First-principles data

amorphous SiO<sub>2</sub> with a monoclinic HfO<sub>2</sub>(001) overlayer, O atom (bonded to 1 Si at 1.64 Å and 2 Hf at 2.17 to 2.27 Å; 2.1 Å from the defect's centre; 0.1 Å into the monoclinic HfO2 from the interface) at an O vacancy (charge +2; 0.7 Å into the monoclinic HfO2 from the interface) in a stack by HSE06 ΔSCF (remark: atoms' shifts narrowly missed their lab check; one small model of the interface) → core-level O 1s binding-energy shift (relative to the mean line inside the monoclinic HfO2 without the defect) 2.03 eV
hexagonal lanthanum(III) oxide, N–Ge defect pair (N<sub>O</sub>–Ge<sub>La</sub>), charge +1, spin 1/2, on the O site with 4 La at a mean 2.39 Å, about C1 symmetry by HSE06 (remark: this charge is never the stable one) → net spin on all the Ge atoms 0.00 electrons, net spin on all the La atoms 0.01 electrons, net spin on all the N atoms 0.83 electrons, net spin on all the O atoms 0.15 electrons
sulfur-doped AlP (F-43m) with a dopant concentration of 7.6×10²⁰ atoms/cm³ (3.12% of the phosphorus replaced), periodic array of neutral dopants, at the undoped r2SCAN lattice, no spin-orbit coupling by HSE06 on r2SCAN geometries (remark: not checked against measurements) → shift of the valence band edge on doping (aligned at the host's cores) -0.058 eV, spectral weight kept by the valence band edge 98 %, share of the valence band edge on S 0.9 %, shift of the conduction band edge on doping (aligned at the host's cores) -0.064 eV, spectral weight kept by the conduction band edge 99 %, share of the conduction band edge on S 2.3 %
out-diffusion of fluorine at the (111) face of copper, the most weakly bound atom of an adsorbed layer of 5.9 F atoms/nm² (3 per cell), with the others left on the surface, from its most stable site 2.15 to 4.3 Å deep to that up to 2.15 Å deep by RPBE on rescaled rev-vdW-DF2 geometries (remark: not checked against measurements; a host atom moved far off its site; metastable, as a structure with a displaced host atom lies lower; a lower minimum on the inner side makes the barrier from there higher; the saddle leads to a state with a displaced host atom; not the effective barrier, as the route passes a lower minimum that would trap the atom) → energy of the saddle point relative to the starting site (without zero-point energy) 0.00 eV
ordered Hf<sub>0.5</sub>Zr<sub>0.5</sub>O<sub>2</sub> (Pc, #7), La–Al defect pair (La<sub>Hf</sub>–Al<sub>Hf</sub>), polar orthorhombic phase, Hf and Zr in alternate (001) planes, charge -1, spin 1/2, about C1 symmetry, nucleus: Zr with 7 O at 2.06 to 2.29 Å, 3.55 Å from the atom with the most spin by PBEsol on HSE06 geometries (remark: this charge is never the stable one; the isotropic part lacks core polarization) → axial ⁹¹Zr hyperfine coupling b (A∥ = a + 2b) -0.51 MHz
a-SiO<sub>2</sub> with 4.1 surface OH sites per nm², gain peak (mostly the antisymmetric C-H stretch of CH3 bonded to O) in the infrared difference spectrum (after less before, reacting groups only, field normal to the surface, 20 cm-1 line width) of the step O-H* + Si(nPr)(OMe)3 → O-Si(OMe)3* + C3H8, 1.5 nm² cell by r2SCAN+rVV10 (remark: not checked against measurements; one small patch, and a learned potential made the glass; the product may have lower forms) → infrared intensity gained (per cell, as that of one line of the same height) 22 km/mol
bare TiN(100), surface Ti atom (bonded to 5 N, and to Zn of the adsorbate; 0.1 Å below the adsorbate-free surface's top heavy atom) beside the adsorbed product of the step ZnEt* → Zn* + Et* (earlier: ZnEt2 dissociates at its bond to Et), coverage 0.86 per nm² by PBEsol ΔSCF on r2SCAN+rVV10 geometries (remark: its lab check passed, but had no case like this; the product may have lower forms) → core-level Ti 2p3/2 binding-energy shift (relative to the substrate's own line) 0.02 eV
gas-phase reaction MoOCl<sub>4</sub> + PH<sub>3</sub> → MoO(PH<sub>2</sub>)Cl<sub>3</sub> + HCl by ωB97M-V//ωB97X-D3(BJ) → Eckart tunneling factor at the highest transition state (100 °C) 2, Eckart tunneling factor at the highest transition state (200 °C) 1.5, Eckart tunneling factor at the highest transition state (300 °C) 1.3, Eckart tunneling factor at the highest transition state (400 °C) 1.2
reaction Hf(HCl)(NH2)CpCl* → Hf(NH2)CpCl* + HCl* on Hf/N-terminated HfN(100) by rev-vdW-DF2 (remark: a reactant or product has no intact minimum) → Hf-Cl distance in the transition state (breaking bond) 4.00 Å, magnitude of the transition state's imaginary frequency (rigid slab) 20 cm-1, net Bader charge on the adsorbate in the transition state -1.72 e, zero-point correction to the forward barrier 0.00 eV
4H-SiC(0001), with one H on each top Si atom, after replacing 6.1 H per nm² by I, 0.98 nm² cell by r2SCAN+rVV10 (remark: on the hexagonally stacked one of this polytype's two terraces) → mean Bader charge (added I bonded to 1 Si) -0.54 e, mean I-Si bond length (added I bonded to 1 Si) 2.483 Å
O vacancy with added 2 F near the interface of SiO2 on Si(001) (model 3), 0.3 Å into the Si from interface 1 by TASK (remark: one site in one model; one charge is only metastable; the same calculation in HSE06 missed its lab check) → transition level above valence band of Si (+2/+1) -0.54 eV
reaction Ti(CH3NCH2)(N(CH3)2)Cl2* → Ti(N(CH3)2)Cl2* + CH3NCH2* on Si-terminated C49-TiSi2(021) (axes a < c < b) by rev-vdW-DF2 (remark: this method missed its lab check) → activation barrier from the adsorbed reactant 0.75 eV
gaseous SiMe2(OSiMe3), name: dimethyl(trimethylsiloxo)silicon by binary-encounter-Bethe (BEB) theory on Hartree-Fock orbitals with an ωB97M-V threshold (remark: this method missed its lab check) → peak total electron-impact ionization cross section 21.8 Å²
HfC (Fm-3m), In on C's site, rich limits set by the pure elements or spontaneous vacancies, ignoring other compounds by optB86b-vdW on r2SCAN geometries (remark: not checked against measurements) → solution energy (Hf-rich, In from bulk In) 5.12 eV, solution energy (C-rich, In from bulk In) 6.53 eV
Al3Sc (Pm-3m), L12 structure, in uniaxial strain normal to (110), lateral lattice held by r²SCAN → strain energy (at 18% tensile strain) 185.6 meV/atom, strain energy (at 21% tensile strain) 231.1 meV/atom
(In, H) co-doped anatase TiO<sub>2</sub> (1 In_Ti + 1 H_i in 16 f.u.), lowest arrangement found, stress-free, space group Pm by LDA (remark: not checked against measurements) → calculated band gap 2.15 eV